Simulation summary

BiNiO(AsO4) [P-1] | DFT (r2SCAN) | density: 6.74 g/cm³ | energy above competing phases: -5 meV/atom | cohesive energy: 4.37 eV/atom
InSiSe3 [P-31m] | r2SCAN+rVV10 | density: 5.04 g/cm³ | energy above competing phases: -51 meV/atom | cohesive energy: 3.72 eV/atom
hexagonal Mg₂RuSi [P6₃/mmc] | r2SCAN+rVV10 | density: 4.41 g/cm³ | energy above competing phases: 52 meV/atom | cohesive energy: 4.11 eV/atom | states at Fermi level: 0.59 per eV per atom
BaZnS2 [Pnma] | r2SCAN+rVV10 | density: 4.53 g/cm³ | energy above competing phases: 27 meV/atom | cohesive energy: 4.22 eV/atom
monoclinic Hf₂FeSi₂ [C2/m] | DFT (r2SCAN) | density: 9.95 g/cm³ | energy above competing phases: 8 meV/atom | cohesive energy: 6.09 eV/atom | states at Fermi level: 0.45 per eV per atom
double perovskite Sm₂CoMnO₆ | r2SCAN+U | density: 7.46 g/cm³ | energy above competing phases: -54 meV/atom
joséite-B (Bi₄Te₂S) | DFT (LDA) | density: 8.69 g/cm³ | energy above competing phases: 0 meV/atom | states at Fermi level: 0.02 per eV per atom [measured: density 8.3 g/cm³ (joséite-B, measured on natural mineral)]
rhombohedral ZnInAsTe [R3m] | r2SCAN+rVV10 | density: 5.63 g/cm³ | energy above competing phases: 10 meV/atom | cohesive energy: 2.90 eV/atom
tetragonal Ti₂Ga₃ [P4/m] | DFT (r2SCAN) | density: 6.54 g/cm³ | energy above competing phases: -6 meV/atom | cohesive energy: 4.08 eV/atom | states at Fermi level: 0.52 per eV per atom
cubic Co₄Ga₃Ge [Im3̄m] | DFT (r2SCAN) | density: 9.18 g/cm³ | energy above competing phases: 45 meV/atom | cohesive energy: 4.02 eV/atom | states at Fermi level: 0.25 per eV per atom
AgCrF4 [P21/c] | DFT (r2SCAN) | density: 4.93 g/cm³ | energy above competing phases: 5 meV/atom | cohesive energy: 4.12 eV/atom
Hf5Bi4 [P63/mcm] | r2SCAN+rVV10 | density: 13.84 g/cm³ | cohesive energy: 4.99 eV/atom | states at Fermi level: 0.61 per eV per atom